Calculated properties

| Compound | Space group | Theory | Result |
|---|---|---|---|
| Cs4Mg3F10 | Cmce | r2SCAN | Fröhlich α (electrons) 4.92; electron polaron binding energy E_p 167 meV; effective mass of the electron polaron 1.9 m0; Fröhlich coupling constant α for holes 21.9; mean longitudinal optical phonon energy 32 meV |
| PdB2S4O16 | P-1 | r2SCAN+rVV10 and r2SCAN | Fröhlich α (electrons) 10.7; Fröhlich coupling constant α for holes 7.91; mean longitudinal optical phonon energy 100 meV |